Simulation summary

thortveitite-type Sc2Ge2O7 (space group C2/m) | r2SCAN | formation energy per atom: -2.79 eV/atom
ordered Cd0.6Zn0.4Se0.6Te0.4 (space group Cm) | MACE-MPA-0+D3(BJ) (machine-learned potential) | formation energy per atom: -0.50 eV/atom
ScPS2Se2 (space group C2) | HSE06 (remark: doubtful: it includes the strain energy of another functional's geometry) | formation energy per atom: -0.88 eV/atom
Pd-Li-In compound PdLiIn2 (space group Fm-3m) | RPA@r2SCAN | formation energy per atom: -0.51 eV/atom
Nb-Ni compound Nb3Ni2 (space group I4/mmm) | r2SCAN-L | formation energy per atom: -0.11 eV/atom
cesium lithium phosphide CsLi2P (space group R-3m) | PET-MAD-S 1.6 (machine-learned potential) | formation energy per atom: -0.67 eV/atom
WTaS2Se2 (space group P-6m2) | rVV10 | formation energy per atom: -0.76 eV/atom
ordered In2.5Al0.5N2As (space group P3m1) | WC (remark: doubtful: it includes the strain energy of another functional's geometry) | formation energy per atom: -0.06 eV/atom
barium strontium oxide Ba2SrO3 (space group Immm) | PBEsol+D3(BJ) | formation energy per atom: -2.95 eV/atom
tantalum silicide TaSi (space group P213) | rev-vdW-DF2 | formation energy per atom: -0.41 eV/atom
Cd2PtAg (space group P4/mmm) | WC | formation energy per atom: -0.24 eV/atom
Cu2CdSiTe3S (space group Cm) | PBEsol | formation energy per atom: -0.22 eV/atom
Ca-Cu-Ga compound Ca2CuGa (space group Fm-3m) | SCAN | formation energy per atom: -0.25 eV/atom
ZrSnS3Te (space group P3m1) | HSE06+D3(BJ) | formation energy per atom: -1.06 eV/atom
W2RhAl (space group I4/mmm) | vdW-DF-cx | formation energy per atom: -0.18 eV/atom
titanium nitride Ti6N (space group P-31m) | LDA | formation energy per atom: -0.69 eV/atom
B5AlN4As2 (space group P3m1) | LDA (remark: doubtful: it includes the strain energy of another functional's geometry) | formation energy per atom: -0.41 eV/atom
ordered HfTe0.5Se2.5 (space group Pm) | r2SCAN+D3(BJ) | formation energy per atom: -1.11 eV/atom
Mg2PbGeN4 (space group Pmn21) | LDA | formation energy per atom: -0.51 eV/atom
Y4Ru3In (space group P4/mmm) | HSE06 (remark: doubtful: it includes the strain energy of another functional's geometry) | formation energy per atom: -0.47 eV/atom
Ca-Pt-Cu compound CaPt3Cu2 (space group P6/mmm) | LAK | formation energy per atom: -0.59 eV/atom
Nb8Pd (space group I4/mmm) | BLYP (remark: doubtful: it includes the strain energy of another functional's geometry) | formation energy per atom: -0.06 eV/atom
CdHgZnTe3 (space group P3m1) | PBEsol | formation energy per atom: -0.27 eV/atom
InB2P2Sb (space group P3m1) | HSE06 (remark: doubtful: it includes the strain energy of another functional's geometry) | formation energy per atom: 0.19 eV/atom